First-principles data

Task: estimate the DFT-LDA result for ordered PtGe$_{0.5}$Si$_{0.5}$ (Pmma).
Answer: N(E) within ~0.4 eV of E$_{F}$ 0.188 states/eV per atom

Task: estimate the GGA-PBEsol result for phosphorus replacing oxygen (next to 5 Li and 1 U) in Li$_{4}$UO$_{5}$ (I4/m) (1 in 20).
Answer: net spin magnetisation per cell 1 μ_B and largest local spin magnetic moment μ$_{spin}$ 0.341 μ_B

Q: What does HSE06 hybrid DFT give for cadmium replacing zinc (next to 6 Ag and 4 Zn) in SrAg$_{7}$Zn$_{5}$ (C2) (1 in 10)?
A: The N(E) within ~0.4 eV of E$_{F}$ is 0.299 states/eV per atom.

Q: What does HSE06 hybrid DFT give for a neutral Se vacancy (site 4 of 7) in BaAl4Se7 (Pc) (24-atom cell)?
A: The computed maximum bandgap in the neighbourhood of the Fermi energy is 2.806 eV and the computed E$_{gap}$ (HOMO-LUMO) is 2.806 eV.

Q: What does PET-OMAD-S (machine-learned potential) give for a neutral zinc-on-tellurium antisite in ordered Cd$_{0.75}$Zn$_{0.25}$S$_{0.75}$Te$_{0.25}$ (P3m1) (32-atom cell, from the pure elements)?
A: The energy of formation is 1.84 eV.

Task: estimate the GGA-PBEsol result for antimony oxysulfide (Cmc2$_{1}$).
Answer: electron effective mass m* 0.29 m₀

Q: What does GGA-PBEsol give for a (110)-oriented LaZrPd$_{2}$ surface (P4/mmm) (9.5 Å film) (remark: doubtful)?
A: The N(E) within ~0.2 eV of E$_{F}$ is 0.933 states/eV per atom.

Task: estimate the GGA-PBEsol result for a neutral iron-on-silicon antisite in LaMnFeSi$_{2}$ (I$\bar{4}$m2) (25-atom cell).
Answer: N(E) within ~0.4 eV of E$_{F}$ 0.849 states/eV per atom, spin polarization near E$_{F}$ -15.83 %, net spin magnetisation per cell 12.67 μ_B and largest local spin magnetic moment μ$_{spin}$ 2.078 μ_B

Task: estimate the PET-OMat-S (machine-learned potential) result for W$_{2}$Cr$_{2}$CN$_{3}$ (P$\bar{6}$m2).
Answer: formation energy from the elements -0.31 eV atom⁻¹

Q: What does r2SCAN+D3(BJ) give for antifluorite magnesium germanide (remark: doubtful: it includes the strain energy of another functional's geometry)?
A: The formation energy from the elements is -0.35 eV atom⁻¹.
As measured, it has a formation enthalpy of -115.2 kJ/mol, or -0.398 eV/atom (cubic, 298 K).

Q: What does GGA-PBEsol give for a neutral vacancy on the tellurium sublattice (site 6 of 6) in Mg$_{3}$Cd$_{2}$HgTe$_{6}$ (Cm) (36-atom cell, from the pure elements)?
A: The energy of formation is 3.02 eV.

Q: What does r2SCAN+D4 give for a sheet of TeS2 (C2) (1 layer)?
A: The E$_{vac}$ − E$_{CBM}$ is 3.81 eV.